Computed values

According to LDA, the (110) surface plane of MnPt (P4/mmm) (slab thickness = 10.1 Å) (remark: not the ground state) has an E_vac − EF of 5.06 eV.